Computed values

compound  symmetry  system  method  remark  me* [m₀]  lab value
RbNaPo  P4/nmm, #129  -  r²SCAN  -  0.19  -
Sc3GaAl3N7  R3m, #160  +2% [1-100] uniaxial strain  r²SCAN  doubtful  0.47  -
MgGeAs2  I-42d  at 2 GPa  GGA-PBEsol  -  0.08  -
PbAs4Se7  P-3m1  -  r2SCAN+rVV10  -  0.17  -
C9H5N  P-1, #2  under 1 GPa  r2SCAN+rVV10  doubtful  2.35  -
AgZn2GaO4  Aem2, #39  -  r²SCAN  -  0.20  -
CdSnZn2Te4  I-4, #82  -  LMBJ  -  0.27  -
KLiCrO4  I-4, #82  (001)-plane biaxial strain: +2%, cell clamped out of plane  MGGAC  -  4.90  -
corundum-type indium oxide  R-3c, #167  sheared by +4.5% between the [1-100] and [11-20] axes  r2SCAN+D4  -  0.19  unstrained In2O3 (cubic, Ia-3): electron mass = 0.3 m_e
AgCd2GaS4  Pmn21  -1.2% uniaxial strain along [001]  GGA-PBEsol  -  0.13  -
C18H16N4O2  P-1, #2  under 2 GPa  rVV10  doubtful  5.97  -
Hg2SO4 (mercurous sulfate)  P2/c, #13  -  rev-vdW-DF2  -  0.37  -
C14H24Ge2  C2/m, #12  -  rVV10  doubtful  2.19  -
Na2MnSiSe4  P-4, #81  -  GGA-PBEsol  doubtful: it relaxed to a cell whose proportions differ from the given one's by over 8%  1.66  -
cadmium dolomite (MgCdC2O6)  -  -3% [11-20] uniaxial strain  GGA-PBEsol  doubtful  0.90  -
Lu3NbO7  Pnma  -  r²SCAN  doubtful  2.49  -
Zn3PbHg2S6  P1, #1  -  r²SCAN  -  0.27  -
FrLi3S2  P-3m1, #164  -  GGA-PBEsol  -  0.38  -
CsBiSSe  R3m, #160  -1.6% biaxial strain parallel to (0001)  DFT-LDA  -  0.19  -
CaB2Se4  Cccm  on the lattice of CaB2S4  LAK  -  0.41  -
Bi2Se3S  Cm, #8  -  r2SCAN+D3(BJ)  doubtful  0.26  -
Li2BaGeO4  I-42m  -  r²SCAN  -  0.48  -
SnH7N3O3  P21/c, #14  -  TM  -  4.32  -
C12H8AgN5O3  C2, #5  under 4.5 GPa  rVV10  -  1.87  -